Within HSE06, MgPtScZn (F-43m, no. 216) is found to have a lowest ω_opt(Γ) (< 0 if imaginary) of 84.65 1/cm.

CrMo4Nb3 (P4/mmm, no. 123) (keeping the Nb3TiMo4 lattice) was studied in r²SCAN, where its nearest-neighbor distance averaged over all atoms equals 2.755 Å and its ⟨d⟩ from the Cr site to its 8 NNs equals 2.700 Å.